DFT results

| crystal | space group | case | theory | remark | result |
|---|---|---|---|---|---|
| electron-attachment-induced dissociation of gaseous PtF into Pt⁻ and a neutral fluorine atom | - | - | CCSD(T)//ωB97X-D3(BJ) | not checked against measurements | thermochemical threshold energy at 0 K 1.33 eV |
| underdense amorphous InGaZnO4 of density 5.53 g/cm³ | - | O atom (neighbours Zn at 1.91 Å (which has 4 O), Ga at 1.94 Å (5 O), In at 2.06 Å (5 O)), defect-free quenched configuration #1, spectral broadening 1 eV, measured ZnO peak used as the energy calibration standard | r²SCAN with half a core hole | not checked against measurements; a learned potential made the glass | peak cross-section of the O K-edge absorption (1st of 4 peaks) 0.93 Mb; peak cross-section of the O K-edge absorption (2nd of 4 peaks) 1.05 Mb; peak cross-section of the O K-edge absorption (3rd of 4 peaks) 0.79 Mb; peak cross-section of the O K-edge absorption (4th of 4 peaks) 0.49 Mb |
| Si(110) with every top Si atom bearing a single H | - | etch step (*Si)(*SiH)SiF2 + H2O(g) → (*Si)SiF2(OH) + *SiH2 (H2O breaking the Si-Si chain bond; once the site has reacted with 1 HF), in-plane supercell area: 1.25 nm2 | HSE06-D3(BJ)//r²SCAN+rVV10 | not checked against measurements | adsorption energy before reaction (negative if bound) -0.20 eV; reaction energy (from the separated reactants to the product) -0.05 eV; reaction energy (from the separated reactants to the product, at the best site found) -0.33 eV |
| transition state of the gas-phase reaction Ru(C2H5)Cp(CO) + Si(OH)(OSiH3)3 → RuH(OSi(OSiH3)3)(C2H5)Cp(CO) | - | singlet path; second reactant: a molecular model of a lone silanol; surface modeled: silica | ωB97X-D3(BJ) | - | magnitude of the imaginary frequency 1150 cm-1; total Hirshfeld charge on the first reactant's atoms 0.28 e |
| pyridine adsorbed on hydroxylated monoclinic ZrO2(-111), with 4.5 bridging OH per nm² | - | not dissociated, surface concentration 0.75E14 cm-2 | rev-vdW-DF2//r²SCAN+rVV10 | not checked against measurements | adsorption energy (negative if bound) -1.05 eV |
| the reaction HF* → F* + H* on Ir(111) precovered with 7.8 F per nm² | - | 1.03 nm² cell | harmonic transition-state theory on RPBE//rev-vdW-DF2 | only an estimate, as no saddle converged; may be too fast, as any rise to the separated fragments isn't counted; a reactant or product has no intact minimum | log10 of the backward rate constant in s⁻¹ (300 °C, per site at unit coverages) 8.2 |
| bare TiN(100) | - | reaction HfCl4 → HfCl3* + Cl* at a full inhibitor layer of bis(dimethylamino)dimethylsilane (bound by SiMe2(NMe2)2 → SiC4H12N* + C2H6N*; 1.1 per nm²), 1.78 nm² cell, gas at 10 Pa | transition-state theory on optB88-vdW//r²SCAN+rVV10 | not checked against measurements; its electronic state is in doubt; with estimated vibrations | Arrhenius activation energy of the reaction from the adsorbed state (250 °C) 0.69 eV; log10 of the rate constant of the reaction from the adsorbed state in s⁻¹ (250 °C) 6.5; log10 of the forward rate per site in s⁻¹, ignoring the reverse reaction (250 °C) 4.1 |
| SiMe2(NMe2)2 adsorbed on bare bixbyite In2O3(111) | - | coverage 0.56 per nm², intact | RPBE-D3//r²SCAN+rVV10 | not checked against measurements | adsorption energy (negative if bound) -1.35 eV |
| Si2 V1 | P6222 | site-exchange disorder, degree of long-range order η = 0.76, 1 for perfect order, 0 for a random alloy | DFT (PBEsol) | - | root-mean-square displacement of the atoms from their lattice sites 0.20 Å; largest principal strain against the perfect crystal at equal volume (in any cell, uncertain by up to 2 points) 1.1 % |
| (Ca, Zr)-codoped w-AlN with Ca on 8.33% and Zr on 8.33% of cation sites | - | (0001) thin film under -2% biaxial strain, one quasirandom Al40Ca4Zr4N48 supercell, monodomain state | r²SCAN+rVV10 | - | clamped-ion piezoelectric constant e33 -0.59 C/m²; internal-strain part of the piezoelectric constant e33 1.86 C/m²; clamped-ion elastic constant C33 449 GPa |
| B2 Cr1 Ta2 | P4/mbm | r²SCAN geometry | HSE06 hybrid DFT | - | ballistic conductance per area (across the (001) plane) 0.217 ×10¹⁵ S/m²; ballistic conductance per area (across the (100) plane) 0.244 ×10¹⁵ S/m²; ballistic conductance per area (across the (110) plane) 0.241 ×10¹⁵ S/m²; ballistic conductance per area (across the (101) plane) 0.233 ×10¹⁵ S/m²; ballistic conductance per area (across the (111) plane) 0.240 ×10¹⁵ S/m² |
| 3-hexyne adsorbed on diamond(100)-(2×1), with one H on each dimer atom | - | not dissociated, surface concentration 0.99E14 cm-2 | r²SCAN+rVV10 | - | deformation energy of the surface 0.00 eV; deformation energy of the adsorbate 0.00 eV; interaction energy of the deformed adsorbate and surface -0.51 eV; nonlocal dispersion term of the adsorption energy -0.38 eV |
| gas-phase dissociation GeMe3(SiCl3) → GeMe2(SiCl3) + CH3 | - | - | B2GP-PLYP-D3(BJ)//ωB97X-D3(BJ) | not checked against measurements | bond dissociation energy at 0 K 3.30 eV |
| sapphire (Al2O3) | - | Ge interstitial, in the lowest-energy configuration along its migration path | HSE06 hybrid DFT | not checked against measurements | lowest principal value of the elastic dipole (positive if it expands the crystal) (charge 0) 46.2 eV; middle principal value of the elastic dipole (positive if it expands the crystal) (charge 0) 46.2 eV; highest principal value of the elastic dipole (positive if it expands the crystal) (charge 0) 54.5 eV |
| product complex of the gas-phase reaction Ru(EtCp)(dmpd) + Si(NH2)4 → Ru(NHSi(NH2)3)(EtCp) + Hdmpd | - | singlet; second reactant: a molecular model of an amino group; surface modeled: silicon nitride; Hdmpd: 2,4-dimethyl-1,3-pentadiene, dmpd: 2,4-dimethylpentadienyl | PW6B95-D3(BJ)//ωB97X-D3(BJ) | not checked against measurements | enthalpy at 298 K relative to the separated reactants 65.0 kJ/mol |
| Ir1 O2 | P42/mnm | W atom occupying an Ir lattice site, chemical potentials bounded by the elemental phases or spontaneous vacancy formation, competing compounds not considered | r2SCAN meta-GGA | not checked against measurements | solution energy (Ir-rich, W from bulk W) -3.58 eV; solution energy (O-rich, W from bulk W) -6.43 eV |
| alpha-SnO | P4/nmm | Gd on Sn's site, with the pure elements as reservoirs | HSE06 hybrid DFT | an unsure finite-size correction; the guest's 4f shell is frozen; not checked against measurements | formation energy with Fermi level in mid gap -3.81 eV; most stable charge with Fermi level in mid gap 1 e; formation energy with Fermi level at valence band top (charge +1) -3.98 eV |
| an O vacancy near the interface of amorphous Al2O3 on amorphous SiO2 | - | 1.2 Å into the amorphous Al2O3 from interface 1, total charge +1, reaction: H in the O vacancy → the vacancy + H on a nearby anion | HSE06 + transition-state theory with a kT/h prefactor | one path at one site in one model; an end point may not be fully relaxed; not checked against measurements | log10 of the zero-point-corrected forward rate per second (at 125 °C) -16.3; log10 of the zero-point-corrected forward rate per second (at 400 °C) -4.1; log10 of the zero-point-corrected reverse rate per second (at 125 °C) 3.7; log10 of the zero-point-corrected reverse rate per second (at 400 °C) 7.7 |
| reaction in which HOCl in water oxidizes the germanium–silicon bond of the SiGe model cluster GeH2(SiH3)-SiH3 | - | +3 explicit H2O, 1 M etchant, 1-step oxidation | ωB97M-V/C-PCM//B3LYP-D4 | this method missed its lab check; ωB97M-V's barriers for Ge and SiGe are far above those from measured etch rates | Gibbs energy barrier at 25 °C (largest rise from the reactants or any minimum reached first) 118.7 kJ/mol; log10 of the Eyring rate per bond in s⁻¹ (25 °C, 1 mol/L of etchant) -8.0 |
| wurtzite Al0.75Sc0.25N with 2.08% Be on the cation sublattice and 2.08% O on the anion sublattice | - | stress-free, Al35Sc12BeN47O SQS supercell, one configuration, monodomain | DFT-LDA | not checked against measurements | elastic constant C11 320 GPa; elastic constant C12 152 GPa; elastic constant C13 134 GPa; elastic constant C33 224 GPa; elastic constant C44 102 GPa |
| amorphous HfO2 (6.7 F nm⁻²) | - | reaction Hf(Me2amd)2* + F* + H(Me2amd)(g) → Hf(Me2amd)3* + HF(g) (Me2amd = N,N'-dimethylacetamidinate) at a top Hf atom (originally bonded to 5 F and 1 O), in-plane supercell area: 1.19 nm2 | HSE06-D3(BJ)//r²SCAN+rVV10 | not checked against measurements; a state may be metastable; crowded by its periodic images; one patch of a glass that a learned potential made; the surface is metastable, as it has a lower form | reaction energy of the ligand's uptake 0.04 eV |
| quartz (SiO2) | P3221 | Pd atom occupying a Si lattice site, spin magnetic moments of 1 and 0 μB in charge states -1 and -2, respectively, metastable in charge state -1 | r2SCAN meta-GGA | a lower state was found | mass-weighted displacement ΔQ between the charge states (-1/-2) 3.81 amu^½ Å; largest displacement of an atom between the charge states (-1/-2) 0.37 Å |
| N on O's site in amorphous In-Ga-Zn oxide (In:Ga:Zn = 3:1:2) | - | at an O site originally bonded to Ga at 1.88 Å, Zn at 1.98 Å, In at 2.11 Å, In at 2.27 Å, Fermi level at the conduction band minimum, against ½N2 and ½O2 | HISS | a learned potential made the glass; not checked against measurements, and a related check on crystals missed; one site in one model; may include the glass's own relaxation | formation energy (charge +1) 5.73 eV; formation energy (charge -1) 3.20 eV |
| gas-phase reaction ZnCl2 + H2S → ZnCl(SH) + HCl | - | - | r²SCAN-D4//PBE0-D3(BJ) | not checked against measurements; the saddle lies below the separated products; the barrier from the reactants' complex may be much higher | activation enthalpy at 298 K (one step, from separated reactants) 10.8 kJ/mol |
| 4H-SiC | - | As atom occupying a Si lattice site neighboring an O interstitial, ground-state structure at each charge state q | DD-r²SCAN | not checked against measurements | lowest principal value of the elastic dipole (positive if it expands the crystal) (charge +1, Fermi level at the valence band top) 6.8 eV; middle principal value of the elastic dipole (positive if it expands the crystal) (charge +1, Fermi level at the valence band top) 12.3 eV; highest principal value of the elastic dipole (positive if it expands the crystal) (charge +1, Fermi level at the valence band top) 32.6 eV |
| wurtzite GaN | - | vacant N lattice site, defect charge +1, conc. 1E20 cm-3, w/o free-carrier scattering, directional avg. | PBEsol (partly with r²SCAN force constants) + T-matrix and Boltzmann transport | the same calculation in r2SCAN missed its lab check on dopants that give free carriers; the defect's scattering is probably a little low; a lower structure may have been missed; this charge state may not be the stable one | lattice thermal conductivity at 300 K (free paths limited by boundaries to 20 nm) 15.6 W/(m K); lattice thermal conductivity at 300 K (free paths limited by boundaries to 100 nm) 30.6 W/(m K); lattice thermal conductivity at 300 K (free paths limited by boundaries to 1000 nm) 49.7 W/(m K) |
| polar orthorhombic HfO2 (space group 29) with cation-site Cd at 3.12% and compensating O vacancies on 1.56% of the O sublattice | - | zero stress, one Hf31CdO63 special quasirandom structure (SQS) | DFT-LDA | not checked against measurements | lattice constant a 5.183 Å; lattice constant b 4.977 Å; lattice constant c 5.016 Å |
| AlN(10-10) with NH2 and H coadsorbed one per site on all first-layer Al and N atoms respectively | - | band of the bend of NH bonded to Al and Hf (the higher in wavenumber of 2 such; one mode per cell) at the reacting site after the step N-H* + HfCl4 → N-HfCl3* + HCl, slab model with a cell area of 0.9 nm² | DFT (PBEsol) | not checked against measurements; the product may have lower forms; rough, from few k-points | infrared intensity (per cell, summed over both in-plane directions) 280 km/mol |
| LiF (bulk) | Fm-3m | etch reaction LiF(s) + 2 PMe3(g) → LiF(PMe3)2(g) | ωB97M-V//r²SCAN+rVV10 | only r2SCAN+rVV10 has a lab check's verdict | overall reaction energy per atom removed 1.61 eV |
| ~[0.35 -0.38 0.46] fault (initially a 1/2[1 -1 1](2 3 1) APB) in NiAl (CsCl structure) | - | - | r2SCAN meta-GGA | it slid to another displacement vector as it relaxed | radius of the largest interstitial hole, to the nearest nucleus 1.77 Å |
| OH⁻-induced rupture of the Si–C bond of Si(OH)3-CH2SiH3 (a molecular model of SiC or SiCO) in aqueous media | - | 3 added explicit waters, c(etchant) = 1 mol/L, along the associative path | ωB97M-V/SMD//B3LYP-D4 | this method missed its lab check; the change with temperature is unreliable | Gibbs energy barrier at 80 °C (largest rise from the reactants or any minimum reached first) 100.6 kJ/mol; log10 of the Eyring rate per bond in s⁻¹ (80 °C, 1 mol/L of etchant) -2.0 |
| gas-phase dissociative ionization e⁻ + SnCl4(PMe3) → SnCl4 + PMe3⁺ + 2 e⁻ | - | - | ωB97M-V//ωB97X-D3(BJ) | not checked against measurements | thermochemical threshold energy at 0 K 8.65 eV |